DFT results

DFT (PBEsol) predicts that Sb substituting for Si (SbSi) (next to 3 Si and 1 Sn) in ordered Sn0.25Si0.75 (R3m, #160) (1-in-21 replacement) has an a-axis lattice constant of 4.070 Å, a unit-cell parameter c of 19.89 Å, a ⟨d⟩ from the doped site to its 4 NNs of 2.713 Å and a per-atom volume change ΔV/V_0 of 1.961 %.
HSE06@PBE gives the (1 1 0) surface of beta-GaN (6.4 Å thick layer) an E_vac − E_VBM of 6.7 eV. When GaN (P63mc) is measured, the ionisation energy is 7.5 eV (p-type; sum of electron affinity and band gap).
DFT-LDA gives the (10-10) surface of NiAs-type SnCu (7.1 Å thick layer) a DOS near E_F (about ±0.2 eV) of 0.504 states/eV per atom.
PET-OMat-S (machine-learned potential) gives TlSbPBr (R3m, #160) an E_f of -0.3 eV/atom.
DFT (PBEsol) gives a (311) thin film of Rh (~11 Å thick, outermost Rh replaced by Co) (remark: doubtful) a DOS near E_F (about ±0.2 eV) of 1.521 states/eV per atom.
vdW-DF predicts that Fe substituting for Mn (FeMn) in strontium manganese cobalt arsenide SrMnCoAs2 (I-4m2, #119) (1-in-5 replacement) (remark: doubtful: it includes the strain energy of another functional's geometry) has a substitution energy of 0.0 eV.
SevenNet-0 (machine-learned potential) gives ordered NaTa0.5Nb0.5O3 (R3, #146) a volume of 12 Å3/atom.
HSE06@PBE predicts that B2NP (P3m1, #156) has a calculated band-gap energy of 1.3 eV.
HSE06@PBE gives P substituting for As (PAs) (site 2 of 4) in gallium aluminum arsenide GaAl5As6 (Pmm2, #25) (1-in-12 replacement) a calculated max. energy gap near E_F of 2.066 eV and a calculated energy of the lowest unoccupied state relative to the highest occupied state of 2.066 eV.
SevenNet-l3i5 (machine-learned potential) predicts that Ga5Sb4Bi (R3m, #160) has an elastic stiffness constant C44 of 14.78 GPa, a Voigt-Reuss-Hill Poisson ratio ν_VRH of 0.228, a longitudinal sound velocity v_l (polycrystalline) of 2.812 km s⁻¹, an isotropic aggregate V_S of 1.669 km s⁻¹ and a Θ_D (elastic) of 176.4 K.
DFT (PBE) predicts that TaWMo2 (Fm-3m) has a bulk modulus B_0 of 256 GPa.
AM05 predicts that Ga substituting for B (GaB) in hexagonal ReB2 (1-in-16 replacement) has a DOS near E_F (about ±0.4 eV) of 0.219 states/eV per atom.